Calculated properties

[DFT-r2SCAN] wurtzite BeO [P63mc]: enthalpy of formation = -2.97 eV atom⁻¹; vs experiment: formation enthalpy -143.1 kcal/mol (298 K)
[PBE+U] alpha-manganese molybdate: enthalpy of formation = -2.09 eV atom⁻¹; vs experiment: formation enthalpy -284.8 kcal/mol (298 K, solution calorimetry)